Computed values

According to PBEsol+DMFT, NbMnPt14 in P4/mmm has a long-time d-shell moment in the paramagnet (maximum over sites) of 3.606 μB and a maximum instantaneous local moment of a d shell of 3.729 μB. At the DFT (LDA) level, SnGaPtBaGe in #39 shows a calculated band-gap energy of 0.0 eV. At the DFT-HSE06 level, a Sb substitutional on Rh (Sb_Rh) in RhCoCa3O6 in #167 (substituted fraction x = 1/4) shows a net spin magnetisation per cell of 14 μB and a maximum local spin moment of 3.011 μB. At the DFT-PBEsol level, a (010) film of CdNiF4 (about 10 Å thick ({110} on the underlying tetragonal axes), with Br for the outermost F) shows a mean distance to the closest neighbouring atom of 2.092 angstrom, a thickness excluding van der Waals radii of 10.72 angstrom and a first-neighbor distance from a substitutional site to the film's host atoms of 2.381 angstrom.